1. Si0.5Ge0.5(100)-(2×1), with one H on each dimer atom, then modified (added O: 3.3 per nm²), recoil ejection of SiHO from the surface, kick along the outward normal to the group SiHO as a whole with ligands that it shared with its neighbours, which has 1 Si-Ge, 1 Si-O and 1 O-Si bonds to the surface and whose Si lies 1.36 Å below the highest atom, 1.22 nm² cell at 0 K, one trajectory after a recoil of 11.79 eV: r²SCAN molecular dynamics peak force opposing SiHO ejection 7.49 eV/Å, vertical displacement of SiHO at maximum force 0.620 angstrom, off-normal angle of the SiHO trajectory as it gets clear of the surface 19 deg, in-plane COM kinetic energy of the outgoing SiHO as it escapes the surface 0.08 eV, kinetic energy of SiHO in its center-of-mass frame as it clears the surface 0.46 eV, kinetic energy in the slab upon escape of the SiHO species 2.41 eV